DFT results

- orthorhombic (Pca2_1) HfO2(111) ferroelectric capacitor with Ru(0001) electrodes at zero bias, 6 cation planes thick, hcp Ru strained to fit the film, abrupt single-domain model, polarization counted from cubic fluorite, with 1/2 O added for each outermost cation at its top interface, polarized away from the top interface, at the interface that the polarization points toward: r2SCAN+rVV10 (remark: not checked against measurements) areal density of O(film)–Ru(electrode) contacts 6.7 per nm², shortest O(film)–Ru(electrode) distance 2.05 angstrom, average O–Ru contact length (O in the film, Ru in the electrode) 2.10 angstrom, areal density of Hf(film)–Ru(electrode) contacts 31.2 per nm², shortest Hf(film)–Ru(electrode) distance 2.99 angstrom, average Hf–Ru contact length (Hf in the film, Ru in the electrode) 3.36 angstrom
- a shorted capacitor of tetragonal (P4mm) PbTiO3 (001) between RuO2-ended SrRuO3(001) electrodes, 17 cation planes thick, ending in PbO, cubic perovskite SrRuO3 strained to fit the film, abrupt single-domain model, with Ca in place of all the outermost cations at its top interface, polarized away from the top interface, at the interface that the polarization points toward: r2SCAN+rVV10 (remark: not checked against measurements) areal density of O(film)–Ru(electrode) contacts 6.6 per nm², shortest O(film)–Ru(electrode) distance 2.10 angstrom, average O–Ru contact length (O in the film, Ru in the electrode) 2.10 angstrom, areal density of Pb(film)–Ru(electrode) contacts 26.6 per nm², shortest Pb(film)–Ru(electrode) distance 3.29 angstrom, average Pb–Ru contact length (Pb in the film, Ru in the electrode) 3.29 angstrom